Calculated properties

compound, space group, case, method, remark, result
PbIn2S4, Pnma, "(101) surface, ending in S over In, from the bulk band edges", DFT-HSE06, -, electron affinity 4.97 eV
ordered TiPtSn0.5Si0.5, Pm, "substitutional C on the Si site (C_Si), site 1a: 0.25 0 0.24", r2SCAN with HSE06 band edges, -, unpaired electrons (charge 0) 0.00; unpaired electrons (charge -2) 0.00; unpaired electrons (charge -3) 1
Sc2GeTe4, C2/m, "(20-1) face, outermost layer Te, subsurface Sc", r2SCAN+rVV10, -, tensile surface stress averaged over directions 0.8 N/m
PrRu2P2, I4/mmm, "(001) surface, ending in half a plane of Pr over P", DFT-r2SCAN, -, work function 2.21 eV
Al4TiO8, C2/m, "substitutional Si on the Al site (Si_Al), atomic position 4i: 0.46, 0, 0.29", DFT-HSE06, further charges may be stable, transition level above valence band (+1/0) 3.53 eV; transition level below conduction band (+1/0) 0.64 eV
LaVO4, P21/c, "Mg on La's site, in the growth that favours it most", r2SCAN with HSE06 band edges, -, formation energy with Fermi level at valence band top (charge +3) -0.19 eV; formation energy with Fermi level at valence band top (charge +2) 0.23 eV; formation energy with Fermi level at valence band top (charge +1) 1.31 eV; formation energy with Fermi level at valence band top (charge 0) 3.16 eV; formation energy with Fermi level at valence band top (charge -1) 4.24 eV
4H-silicon carbide, -, "substitutional Sc on the C site (Sc_C), 2b site at fractional coordinates 1/3, 2/3, 0.44, optimal growth conditions for forming this defect", r2SCAN with HSE06 band edges, further charges may be stable, formation energy with Fermi level in mid gap 8.69 eV
CuMg5O6, C2/m, -, DFT-r2SCAN, -, volume 9.3 Å³/atom
half-Heusler NiZnSb, -, isolated Mn impurity, DFT-r2SCAN, it replaces Zn, heat of solution at saturation 0.11 eV; change of volume 0.7 Å³ per solute atom; solute moment 3.9 μB
Pu2Pt2In, P4/mbm, "(110) face, outermost layer a half-occupied layer of In, subsurface Pu", DFT-r2SCAN, -, moment within spheres of topmost atoms (Pu) 5.11 μB
Mg4Al, Immm, "(001) face, outermost layer Mg, subsurface Mg and Al", DFT-r2SCAN, -, surface energy 0.80 J/m2
ordered Sr0.5Ca0.5O2, C2/m, "(20-1) face, outermost layer O, subsurface Ca, from the bulk band edges", DFT-r2SCAN, -, ionization potential 4.64 eV
C10H8CdClN3O2, P-1, "(100) face, outermost layer a half-occupied layer of H, subsurface H, from the bulk band edges", DFT-HSE06, -, ionization potential 5.97 eV
KDyS2, R-3m, Dy monovacancy (V_Dy), r2SCAN+rVV10 with HSE06 band edges, further charges may be stable; 4f levels left out, transition level above valence band (+3/+1) 0.36 eV; transition level below conduction band (+3/+1) 2.85 eV; transition level above valence band (-2/-3) 1.60 eV; transition level below conduction band (-2/-3) 1.62 eV
EuBi2O4I, P4/mmm, "(001) face, outermost layer a half-occupied layer of I, subsurface Bi", DFT-r2SCAN, -, outer atoms move out from slab middle (I) -0.17 Å
Cu2ZnSiSe2S2, C2, "(100) face, outermost layer a half-occupied layer of Cu, subsurface SeS, from the bulk band edges", DFT-HSE06, -, ionization potential 5.26 eV
ordered InAs0.25P0.75, Amm2, "In monovacancy (V_In), 2a position (0, 0, 0), optimal growth conditions for forming this defect", r2SCAN+rVV10 with HSE06 band edges, further charges may be stable, formation energy with Fermi level in mid gap 2.34 eV
arsenic monoselenide, P-3m1, "(0001) face, outermost layer Se, subsurface As, Se, As, Se and As", r2SCAN+rVV10, -, work function 4.69 eV
Ag5SbS4, Cmc21, "(110) surface, ending in half a plane of Ag over half a plane of S, half a plane of S, half a plane of Ag and Ag", DFT-r2SCAN, -, tensile surface stress averaged over directions -0.3 N/m
Ba2MgGa2P4, C2/m, antisite Ga on the Mg sublattice (Ga_Mg), r2SCAN with HSE06 band edges, -, transition level above valence band (+1/0) 0.90 eV; transition level below conduction band (+1/0) 0.01 eV
BaTeO3, P21/m, "F on O's site, site 2e at 0.85 0.25 0.89", DFT-HSE06, -, transition level above valence band (+1/-1) 2.96 eV; transition level below conduction band (+1/-1) 0.94 eV
palladium triphosphide, Im-3, "neutral Pd monovacancy (V_Pd), Pd-rich", DFT-r2SCAN, -, formation energy 2.53 eV
tetragonal germanium dioxide, -, vacancy–H complex (V_Ge–H_i), DFT-HSE06, v_Ge–H_i can rearrange into a lower defect, metastable transition level above valence band (-1/-2) 1.28 eV; metastable transition level below conduction band (-1/-2) 2.46 eV
ordered MgTe0.25Se0.5S0.25, P-4m2, Te monovacancy (V_Te), r2SCAN+rVV10 with HSE06 band edges, -, transition level above valence band (+2/+1) 1.20 eV; transition level below conduction band (+2/+1) 1.67 eV; transition level above valence band (+1/0) 1.20 eV; transition level below conduction band (+1/0) 1.66 eV; transition level above valence band (0/-1) 2.45 eV; transition level below conduction band (0/-1) 0.42 eV